First-principles data

When a V_Al-C_Al pair in corundum (Al₂O₃) (charge +3, spin 5/2, about C1 symmetry, nucleus: O with 4 Al at 1.86 to 2.08 Å, 2.43 Å from the atom with the most spin) is calculated with r²SCAN on HSE06 geometries, the oxygen-17 quadrupole coupling constant (QCC) is -1.42 MHz and the local spin population from Voronoi analysis is 0.182 electrons. When a C_O-C_O pair in baddeleyite-type HfO₂ (charge -1, spin 1/2, on the O site with 4 Hf at a mean 2.20 Å and the O site with 3 Hf at a mean 2.08 Å, about C1 symmetry, nucleus: O with 3 Hf at 2.02 to 2.14 Å, 2.97 Å from the atom with the most spin) is calculated with r²SCAN on HSE06 geometries, the oxygen-17 quadrupole coupling constant (QCC) is 0.47 MHz and the local spin population from Voronoi analysis is 0.028 electrons. We ran r²SCAN on HSE06 geometries on Zr on Si's site in alpha-quartz SiO2 in P3221 (charge -1, spin 1/2, about C2 symmetry, nucleus: O with 1 Si at 1.58 Å and 1 Zr at 2.00 Å, 2.0 Å from the atom with the most spin, mean of 2 alike) (remark: a lower, rearranged state exists) and found that its oxygen-17 quadrupole coupling constant (QCC) is -2.26 MHz and its local spin population from Voronoi analysis is 0.053 electrons. We ran r²SCAN on HSE06 geometries on the Co_Ga defect in monoclinic Ga₂O₃ (charge +1, spin 1/2, on the Ga site with 6 O at a mean 2.00 Å, about Cs symmetry, nucleus: O with 1 Co at 1.90 Å and 3 Ga at 1.90 to 2.13 Å, 1.9 Å from the atom with the most spin) and found that its oxygen-17 quadrupole coupling constant (QCC) is -4.11 MHz and its local spin population from Voronoi analysis is -0.008 electrons. We ran PBEsol on HSE06 geometries on the V_O defect in zircon-type HfSiO₄ (charge +1, spin 1/2, about Cs symmetry, nucleus: O with 1 Si at 1.66 Å and 2 Hf at 2.14 to 2.26 Å, 3.88 Å from the atom with the most spin) (remark: this charge is never the stable one; the sign means little, as η is near 1) and found that its oxygen-17 quadrupole coupling constant (QCC) is 3.47 MHz. We ran DD-PBE0 on HSE06 geometries on the Zrᵢ defect in monoclinic ZrO₂ in P2₁/c (charge -1, spin 1/2, about C1 symmetry, nucleus: O with 4 Zr at 2.14 to 2.26 Å, 2.15 Å from the atom with the most spin) (remark: the sign means little, as η is near 1) and found that its oxygen-17 quadrupole coupling constant (QCC) is -0.58 MHz. We ran r²SCAN on HSE06 geometries on S on O's site in InGaZnO4 in P2/m (Ga and Zn ordered in rows, charge +3, spin 1/2, on the O site with 3 In and 1 Zn at a mean 2.12 Å, about C1 symmetry, nucleus: O with 1 Zn at 2.02 Å, 2 In at 2.16 to 2.20 Å and 1 S at 2.27 Å, 2.27 Å from the atom with the most spin) (remark: this charge is never the stable one) and found that its oxygen-17 quadrupole coupling constant (QCC) is -4.13 MHz and its local spin population from Voronoi analysis is 0.287 electrons. We ran r²SCAN on HSE06 geometries on the Mn_Zn defect in wurtzite ZnO in P6₃mc (charge +2, spin 3/2, about Cs symmetry, nucleus: O with 1 Mn at 1.77 Å and 3 Zn at 2.13 to 2.14 Å, 1.77 Å from the atom with the most spin) and found that its oxygen-17 quadrupole coupling constant (QCC) is -4.36 MHz and its local spin population from Voronoi analysis is 0.029 electrons. We ran r²SCAN on HSE06 geometries on the Al_Hf defect in ordered Hf₀.₅Zr₀.₅O₂ in Pc (polar orthorhombic phase, Hf and Zr in alternate (001) planes, charge 0, spin 1/2, about C1 symmetry, nucleus: O with 1 Al at 1.97 Å, 1 Hf at 2.04 Å and 1 Zr at 2.17 Å, 2.46 Å from the atom with the most spin) (remark: a lower, rearranged state exists) and found that its oxygen-17 quadrupole coupling constant (QCC) is -1.52 MHz and its local spin population from Voronoi analysis is 0.138 electrons.